{"formula": "La₅Ba₂As₄S₃", "sg": "I4/mmm", "case": "compare: mixture", "xc": "LDA against the same mixture relaxed again", "E(compound) − E(competing-phase mixture) in DFT-LDA [meV per atom]": 34}
{"formula": "PbCu15Zn8GaSn7S32", "sg": "P1", "case": "compare: mixture", "xc": "LDA against the same mixture relaxed again", "E(compound) − E(competing-phase mixture) in DFT-LDA [meV per atom]": 29}
{"formula": "Al₃₁CuAs₃₁I", "sg": "R3m", "case": "compare: mixture", "xc": "LDA against the same mixture relaxed again", "E(compound) − E(competing-phase mixture) in DFT-LDA [meV per atom]": 25}
{"formula": "Re₃CrN₂", "sg": "Amm2", "case": "compare: mixture", "xc": "LDA against the same mixture relaxed again", "E(compound) − E(competing-phase mixture) in DFT-LDA [meV per atom]": -60}
{"formula": "K3Au", "sg": "Cmcm", "case": "compare: mixture", "xc": "LDA against the same mixture relaxed again", "E(compound) − E(competing-phase mixture) in DFT-LDA [meV per atom]": 12}
{"formula": "Li9Co8Al19", "sg": "P-31m", "case": "compare: mixture", "xc": "LDA against the same mixture relaxed again", "E(compound) − E(competing-phase mixture) in DFT-LDA [meV per atom]": 16}
{"formula": "SnInI₄", "sg": "P1", "case": "compare: mixture", "xc": "LDA against the same mixture relaxed again", "E(compound) − E(competing-phase mixture) in DFT-LDA [meV per atom]": 54}
{"formula": "Pa₄Ba₅O₁₅", "sg": "P-3c1", "case": "compare: mixture", "xc": "LDA against the same mixture relaxed again", "E(compound) − E(competing-phase mixture) in DFT-LDA [meV per atom]": 30}
{"formula": "NiBaGeO", "sg": "P4/nmm", "case": "compare: mixture", "xc": "LDA against the same mixture relaxed again", "E(compound) − E(competing-phase mixture) in DFT-LDA [meV per atom]": 61}
{"formula": "SrZn12", "sg": "Fm-3c", "case": "compare: mixture", "xc": "LDA against the same mixture relaxed again", "E(compound) − E(competing-phase mixture) in DFT-LDA [meV per atom]": 3}
{"formula": "orthorhombic lead hafnium oxide", "sg": "Pbam", "case": "compare: mixture", "xc": "LDA against the same mixture relaxed again", "E(compound) − E(competing-phase mixture) in DFT-LDA [meV per atom]": 21}
{"formula": "SnRu₂Sc₄Ba", "sg": "Cmcm", "case": "compare: mixture", "xc": "LDA against the same mixture relaxed again", "E(compound) − E(competing-phase mixture) in DFT-LDA [meV per atom]": 11}